DFT results

Al7BN8 in Cm, #8, Cd incorporated on the Al sublattice, alloy with ordered site occupancy, 4b crystallographic site with 4 adjacent nitrogen atoms, 1.90 Å away on average; DFT (r2SCAN) (remark: this charge state isn't settled); Cd local moment for q = +2 (PAW sphere): 0.04 μ_B; Cd local moment for q = 0 (PAW sphere): 0.07 μ_B